1. rhombohedral Tl3WO3F3 (No. 146): r²SCAN mh* (ab plane) 3.0 m₀, c-axis hole effective mass 2.9 m₀